- Mg2Ni3Zn (space group P63/mmc): DFT (r2SCAN) width of hyperbolic range 0.00 eV
- CuNi (space group Pmmn): DFT (r2SCAN) width of hyperbolic range 0.00 eV
- AuMg3 (space group P-3c1): DFT (r2SCAN) width of hyperbolic range 0.00 eV
- AgMgLa (space group P-62m): DFT (r2SCAN) width of hyperbolic range 0.00 eV
- GaCu6Si (space group P-6m2): DFT (r2SCAN) width of hyperbolic range 0.00 eV
- Cu4IrLa (space group Cmmm): DFT (r2SCAN) width of hyperbolic range 0.00 eV
- Tl3Y5 (space group P63/mcm): DFT (r2SCAN) width of hyperbolic range 0.00 eV
- CaNi (space group R-3m): r2SCAN+rVV10 width of hyperbolic range 0.00 eV
- PdAgAu (space group C2): DFT (r2SCAN) width of hyperbolic range 0.00 eV
- Pd4PtBi (space group C2/m): DFT (r2SCAN) width of hyperbolic range 0.00 eV
- Sn3In3Ca2 (space group Pmmm): DFT (r2SCAN) width of hyperbolic range 0.00 eV
- C14 Os2Y: DFT (r2SCAN) width of hyperbolic range 0.00 eV